{"formula": "interstitial Mg in PSG, P/Si = 0.125", "case": "charge 0 e, most stable site in each amorphous cell, cell-averaged", "xc": "r2SCAN+rVV10 on r2SCAN geometries", "remark": "not checked against measurements; the glass is a bond-switching model", "solution energy referenced to bulk Mg [eV]": -1.52, "formation energy with μ_Mg set to the energy of an isolated Mg atom [eV]": -3.34}
{"formula": "α-cristobalite SiO2(101) with 4.9 Q3 silanols (single Si-OH) per nm²", "case": "reaction O-Hf(NEtMe)3* + H2Se → O-Hf(NEtMe)2(SeH)* + HNEtMe (co-reactant's ligand exchange; following O-H* + Hf(NEtMe)4 → O-Hf(NEtMe)3* + HNEtMe; the grafted Hf is bonded to one O and one OH of the surface), 1.63 nm² surface cell", "xc": "r2SCAN+rVV10", "ZPE correction to the activation barrier, relative to the adsorbed state [eV]": -0.03, "ZPE correction to the apparent activation barrier, measured from the separated reactants [eV]": 0.03, "zero-point energy correction to the adsorption energy before reaction [eV]": 0.06}
{"formula": "amorphous-phase InGaZnO4", "case": "O atom (bonded to 1 In and 2 Ga; 2.66 Å from the defect) at an O vacancy holding one H (charge +1; as H on metal; the missing O was bonded to 3 In and 1 Ga; nearest metals Ga at 1.9 Å, In at 2.2 Å, In at 2.4 Å, In at 2.6 Å and Ga at 3.6 Å)", "xc": "DFT-r2SCAN", "remark": "such values missed their lab check; a learned potential made the glass", "¹⁷O QCC (C_Q) [MHz]": 5.40, "asymmetry parameter η of the electric field gradient tensor": 0.61}
{"formula": "AlH3(NMe3) adsorbed on bare Cu(111)", "case": "molecularly adsorbed at 1.14 per nm²", "xc": "vdW-DF2", "remark": "the same calculation in r2SCAN+rVV10 missed its lab check; at best metastable, as a reacted form is lower in r2SCAN+rVV10", "adsorbate binding energy Eb (more negative = stronger binding) [eV]": -0.71}
{"formula": "polar orthorhombic ZrO2 (space group 29) with cation-site Mn at 6.25% and compensating O vacancies on 3.12% of the O sublattice", "case": "fully relaxed, single Zr30Mn2O62 SQS", "xc": "DFT-PBEsol", "remark": "not checked against measurements", "unit-cell edge length a [Å]": 5.245, "lattice parameter b [Å]": 5.044, "unit-cell parameter c [Å]": 5.096}
{"formula": "silicon carbodiimide nitride", "sg": "Aea2, orthorhombic", "case": "boron dopant on a nitrogen site, Wyckoff 8b site, 1-fold coordinated by C, mean neighbour distance 1.21 Å", "xc": "DD-RSH-CAM", "highest stable defect charge state [e]": 2}
{"formula": "uncharged aqueous species [WO2(C2H4O2)(OH)2(H2O)]", "case": "distorted octahedral, singlet, ligand bound by 1 carboxyl O, protonated at carboxyl O; ligand, in any protonation state: acetate", "xc": "B3LYP-D4/C-PCM with no outer waters", "O–H bond length for the most positively charged H [Å]": 0.972, "zero-point vibrational energy [kJ mol⁻¹]": 312.7, "tungsten coordination number (CN)": 6}
{"formula": "gaseous BeMe", "case": "name: methylberyllium", "xc": "ωB97M-V//ωB97X-D3(BJ)", "ΔE_relax (cation, neutral geometry → cation geometry) [eV]": -0.03, "ΔE_relax (anion, neutral geometry → anion geometry) [eV]": -0.01}
{"formula": "wurtzite GaN with 12.5% Ca and 12.5% Ti on the cation sublattice", "case": "fully relaxed, single Ga36Ca6Ti6N48 SQS", "xc": "r2SCAN+rVV10", "effective coordination number (ECN) of Ga": 3.9, "average bond length of Ga [Å]": 1.952, "effective coordination number (ECN) of Ti": 3.9, "average bond length of Ti [Å]": 1.931, "effective coordination number (ECN) of Ca": 4.0, "average bond length of Ca [Å]": 2.263}
{"formula": "atomic F adsorbed on Al-terminated θ-CuAl2(001)", "xc": "RPBE//rev-vdW-DF2", "remark": "the same calculation in rev-vdW-DF2 missed its lab check on binding energies", "adsorption free energy in the harmonic approximation at 200 °C and 10 Pa [eV]": -4.25, "adsorption free energy in the harmonic approximation at 300 °C and 10 Pa [eV]": -4.05, "adsorption free energy in the harmonic approximation at 400 °C and 10 Pa [eV]": -3.85}
{"formula": "gas-phase oxygen atom transfer (OAT) reaction of MoI4 with N2O forming MoOI4 and N2", "xc": "ωB97X-D3(BJ)", "reaction entropy ΔSr (298 K, 1 bar) [J/(mol K)]": 0.3, "ZPE contribution to the enthalpy of reaction [kJ mol⁻¹]": -7.1}
{"formula": "polar o-Hf0.5Zr0.5O2 with 12.5% of the cations replaced by Ce", "case": "(001) film, 0% biaxial strain, one Hf14Zr14Ce4O64 SQS", "xc": "r2SCAN+rVV10", "mean Born dynamical charge of Ce [e]": 5.53, "mean Born dynamical charge of Hf [e]": 5.31, "mean Born dynamical charge of Zr [e]": 5.39, "mean Born dynamical charge of O [e]": -2.69}